First-principles data

missing nitrogen atom with 2 added hydrogen atoms near the Si(001)/Si3N4 interface, d_int = 0.3 Å (in a-Si3N4, from interface #1) | HSE06 hybrid DFT (remark: one site in one model; a nearby site is lower; a lower state of another sort isn't counted; not checked against measurements) | E_B (positive = exothermic binding) from 2 atomic H, same charge +1 on both sides of the reaction: 8.34 eV | energy released on binding 2 free H atoms, E_F = E_VBM of Si: 8.34 eV